Calculated properties

H-terminated Si(001)-(2×1), band of the Ge-H stretch of GeH2 bonded to two Si (the lower in wavenumber of 2 such; one mode per cell) at the reacting site before the step H* + H* → H2(g) (with one atom from each of two neighbouring top atoms that aren't dimerised (SiH-H and GeH-H); each site atom also has an outer H), 2.4 nm² cell; r2SCAN+rVV10; harmonic wavenumber: 2083 cm-1; anharmonic wavenumber (Morse estimate): 2004 cm-1; harmonic wavenumber with D in place of H: 1481 cm-1
(101) surface of α-cristobalite SiO2 with 4.9 Q³ silanols/nm², band of the symmetric N-C stretch of CH3 bonded to N (mixed with the rock of CH3 bonded to N; one mode per cell) at the reacting site after the step O-Hf(C5H5)(NMe2)2* → O-HfH(C5H5)(NMe2)* + MeN=CH2 (earlier: HfCp(NMe2)3 binds at O-H and loses NMe2 as HNMe2), 1.6 nm² cell; rev-vdW-DF2 (remark: such values missed their lab check in r2SCAN+rVV10; the product may have lower forms); harmonic wavenumber: 937 cm-1
wurtzite GaN, N self-interstitial, charge 0, Cs symmetry, local vibrational mode: the 3rd highest of 4, in a phonon gap; PBEsol at r2SCAN's lattice (remark: its lab check passed, but had no case like this); harmonic wavenumber: 438 cm-1
β-Si3N4, pair made of C substituting for N and O substituting for N, charge 0, Cs symmetry, local vibrational mode: the only one, mainly a stretch of Si-C; HSE06 at r2SCAN's lattice; harmonic wavenumber: 1196 cm-1